First-principles data

When BaSi2 (Pnma) is measured, the formation enthalpy is -36.6 kcal/mol (298 K). r²SCAN predicts that EuGe2-type BaSi2 has a formation energy of -0.42 eV atom⁻¹.
r2SCAN+D3(BJ) gives Sb substituting for Sn in Rh4Zn2SnSi in P4/mmm (1 in 4) a substitution energy of 0.50 eV.
HISS predicts that the (001) surface of SrSnS2 in P21/m (11.8 Å film) has a VBM depth below vacuum of 2.92 eV.
r²SCAN predicts that FePdRhZn in F-43m has a lattice parameter along the a axis of 6.011 Å, a density ρ of 10.11 g/cm³, an average distance from each atom to its closest neighbor of 2.603 Å and a minimum interatomic distance of 2.603 Å.
rev-vdW-DF2 gives Co substituting for As (6-fold site) in monoclinic As2Te3 (1 in 12) a substitution energy of -0.15 eV.
SCAN+rVV10 gives Pt5S5Se3Te2 in P3m1 a mean density of states in a window of roughly ±0.4 eV centred on EF of 0.245 states/eV per atom.
PET-OMAD-S (machine-learned potential) gives Bi2Ge2Se5 in Cm an atomic volume of 26.4 Å3/atom.
r2SCAN+SOC gives V2Rh3 in Immm a mean density of states in a window of roughly ±0.2 eV centred on EF of 0.966 states/eV per atom.
HSE06 gives a (110)-oriented CuMoO4 surface in Cmcm (9.6 Å film) a calculated bandgap of 2.09 eV.
PET-OMat-S (machine-learned potential) gives AlNi2Pt3 in Cmmm (remark: without LO-TO splitting) a highest Γ-point phonon frequency of 317 1/cm.
r2SCAN-L predicts that a neutral N interstitial in TiMoAl6 in P4/mmm (32-atom cell) has a mean density of states in a window of roughly ±0.4 eV centred on EF of 0.331 states/eV per atom.
HISS gives a neutral Ag vacancy defect (next to 2 Ag, 6 Ca and 1 Sr) in Ag2CaSr in Pmma (32-atom cell) a mean density of states in a window of roughly ±0.4 eV centred on EF of 0.486 states/eV per atom.
PBEsol predicts that a (100)-oriented La2MgP2 surface in P4/mbm (11.5 Å film) has an E_vac − EF of 2.94 eV.
MACE-MPA-0 (machine-learned potential) gives Ag4Al5 in P-1 an atomic volume of 16.6 Å3/atom.
SevenNet-l3i5 (machine-learned potential) predicts that a neutral Cd vacancy (site 2 of 3) in MgCd5Te6 in P-4m2 (24-atom cell, from the pure elements) has a formation enthalpy of 1.63 eV.
HSE06 predicts that a (010) film of Au4AgSn (about 13 Å thick (on the ordered crystal's own axes), with In for the outermost Au) has a calculated bandgap of 0.00 eV.
r2SCAN+D3(BJ) gives a neutral Zr-on-In antisite defect in C3In2N3Zr8 in P-3m1 (48-atom cell) a mean density of states in a window of roughly ±0.4 eV centred on EF of 0.331 states/eV per atom.
MEAM (force field) gives B2 AlPt an atomic volume of 14.0 Å3/atom.
r2SCAN+D3(BJ)+SOC gives a neutral Mg vacancy defect in Al2BaMgZn2 in P-3m1 (24-atom cell, from the pure elements) (remark: doubtful) a formation enthalpy of 1.10 eV.
vdW-DF gives a (10-10)-oriented AsCuMg surface in P6_3mc (14.2 Å film) an E_vac − EF of 4.48 eV.
HSE06+D3(BJ) predicts that a neutral W-on-Ta antisite defect (site 1 of 2) in NbS8Ta2W in Pmm2 (24-atom cell, from the pure elements) (remark: doubtful: it includes the strain energy of another functional's geometry) has a formation enthalpy of 1.00 eV.
BEEF-vdW gives Zr substituting for Sc in AlLu2O6Sc in R3 (1 in 4) a calculated largest gap near EF of 3.321 eV and a calculated highest occupied to lowest unoccupied eigenvalue gap of 0.886 eV.
HISS predicts that a 2D form of F6FeY in C2/m (2 layers) has an electron affinity (EA) of 5.31 eV.
r²SCAN predicts that a (001)-oriented F8LaSr2 surface in Immm (18.2 Å film) has a surface energy of 0.69 J m-2.